{"compound": "barium ruthenium oxide (Ba₂RuO₅)", "space_group": "#123", "method": "r2SCAN meta-GGA", "shear modulus [GPa]": 35.4, "Young's modulus [GPa]": 92.0, "Poisson ratio": 0.30, "density [g/cm³]": 5.69, "hydrostatic bulk modulus [GPa]": 71.8, "universal anisotropy index": 1.6}
{"compound": "MnPS3", "space_group": "C2/m", "method": "r2SCAN+rVV10", "shear modulus [GPa]": 19.3, "Young's modulus [GPa]": 48.3, "Poisson ratio": 0.25, "density [g/cm³]": 2.96, "hydrostatic bulk modulus [GPa]": 26.4, "universal anisotropy index": 4.2}
{"compound": "Hf-Fe-Ru compound Hf₄Fe₃Ru", "space_group": "#123", "method": "r2SCAN meta-GGA", "shear modulus [GPa]": 90.3, "Young's modulus [GPa]": 230, "Poisson ratio": 0.27, "density [g/cm³]": 12.9, "hydrostatic bulk modulus [GPa]": 170, "universal anisotropy index": 0.40}
{"compound": "tungsten silicide (W₂Si)", "space_group": "#140", "method": "r2SCAN meta-GGA", "shear modulus [GPa]": 147, "Young's modulus [GPa]": 378, "Poisson ratio": 0.29, "density [g/cm³]": 15.2, "hydrostatic bulk modulus [GPa]": 298, "universal anisotropy index": 0.05}